Computed values

ZnRh2Si (P4/mmm), on the lattice of Rh2ZnAl
functional: r2SCAN
phonon contribution to the basal-plane electrical resistivity at 300 K: 14.36 uOhm cm
phonon-limited resistivity along the c axis at 300 K: 18.96 uOhm cm
electron-phonon coupling strength λ: 0.384
average distance an electron travels between collisions at 300 K: 15.17 nm